Calculated properties

LuMg<sub>2</sub> (space group P4/nmm) by r2SCAN (remark: the magnetic order is undecided) => largest atomic moment 0.17 μB, magnetisation 0.05 T, size of the spin polarisation at Fermi level 25 %, lead of parallel spins over the best other order 1 meV per magnetic atom